| Crystal | Case | Theory | Remark | Q_B(Ru) [e] | Shortest Ru–B distance d_min [angstrom] |
|---|---|---|---|---|---|
| one Ru atom on free-standing monolayer h-BN with a Stone-Wales defect | where it lands from below | r2SCAN+rVV10 | the atom heals the defect | -0.21 | 1.95 |